compound; symmetry; system; functional; result
V2FeTeO5; Cm, no. 8; -; vdW-DF2; "density of states within about 0.2 eV of the Fermi energy 0.616 states/eV per atom; spin polarization near E_F 14.76 %; maximum atom-resolved spin moment 1.688 Bohr magnetons"
PdPtCo2Si2; P-4m2, no. 115; -; LDA; density of states within about 0.2 eV of the Fermi energy 0.555 states/eV per atom
Cr3C2; Cmcm, no. 63; +3% (001) biaxial strain; mTASK; density of states within about 0.2 eV of the Fermi energy 0.683 states/eV per atom
GaAlHf6N; P3m1, no. 156; -; PBEsol; density of states within about 0.2 eV of the Fermi energy 0.935 states/eV per atom
Al2Cu3Co2Nb; P3m1, no. 156; constrained to the NbIr2Cu3Al2 lattice; TM; density of states within about 0.2 eV of the Fermi energy 0.812 states/eV per atom
AgFr2Br6; Fm-3m, no. 225; -; rSCAN; density of states within about 0.2 eV of the Fermi energy 0.441 states/eV per atom
CuCo2Hf4; R-3m, no. 166; -; LDA; density of states within about 0.2 eV of the Fermi energy 1.026 states/eV per atom
In2Au2Sn3; I4/mmm; -; r²SCAN; density of states within about 0.2 eV of the Fermi energy 0.385 states/eV per atom
CuCoTi; I4mm, no. 107; -; LDA (VWN); "density of states within about 0.2 eV of the Fermi energy 0.884 states/eV per atom; mean Fermi speed 1.874 10⁵ m/s; spin polarization near E_F -10.19 %; maximum atom-resolved spin moment 0.388 Bohr magnetons"
SnFe5; P4/mmm, no. 123; -; r2SCAN+rVV10; "density of states within about 0.2 eV of the Fermi energy 0.585 states/eV per atom; spin polarization near E_F -44.22 %; maximum atom-resolved spin moment 2.934 Bohr magnetons"
Al5RhNb; P4/mmm, no. 123; -; r²SCAN; "density of states within about 0.2 eV of the Fermi energy 0.422 states/eV per atom; Voigt–Reuss–Hill shear modulus 75.13 GPa; modulus of elasticity (Hill average) 190.6 GPa; stiffness matrix element C11 235.1 GPa; stiffness matrix element C12 75.00 GPa; stiffness matrix element C13 89.56 GPa"
Co7Hf; P-6m2, no. 187; -; MS-PBEl; "density of states within about 0.2 eV of the Fermi energy 0.922 states/eV per atom; spin polarization near E_F -65.16 %; maximum atom-resolved spin moment 1.798 Bohr magnetons"
RuW; Imma, no. 74; -; BEEF-vdW; "density of states within about 0.2 eV of the Fermi energy 1.080 states/eV per atom; mean Fermi speed 3.133 10⁵ m/s"
cubic perovskite CoLaO3; -; -; PBEsol+SOC; "density of states within about 0.2 eV of the Fermi energy 0.836 states/eV per atom; maximum absolute local orbital moment 0.126 Bohr magnetons"
Au2In3P5; P4/mmm, no. 123; constrained to the In3Ga2P5 lattice; PBEsol; density of states within about 0.2 eV of the Fermi energy 0.475 states/eV per atom
WSi4C5; P3m1, no. 156; -; PBEsol+SOC; density of states within about 0.2 eV of the Fermi energy 0.160 states/eV per atom